monolayer h-BN, reaction NH3 → NH2* + H* (dissociative adsorption), 1.35 nm² cell by r2SCAN+rVV10 (remark: charges from the smooth valence density) → Bader partial charge q of the B reaction center in the transition state 2.28 e, Bader partial charge q of the H reaction center in the transition state 0.51 e